First-principles data

With DFT (r2SCAN), we obtain for Na2TbWO4(PO4) (Ibca) a number of electrons in occupied 2p states per O atom of 4.9 and an occupied O 2p band centre relative to the VBM of -1.87 eV.

Calculations on Gd2S3-type yttrium oxide with r²SCAN + SOC yield a bandgap (r2SCAN, SOC included) of 3.29 eV. In experiments on Y2O3 (Ia-3), the band gap is 5.6 eV (approximate value).

With DFT (r2SCAN), we obtain for MnAuZn₂ (I-4m2, no. 119) a net spin moment of 1.0 μB/atom.

With DFT (r2SCAN), we obtain for TlCu6O8I (Fm-3m) a CIELAB lightness of 64, an a* coordinate in CIELAB color space of -4, a b* of 8 and a CIELAB chroma C* of 8.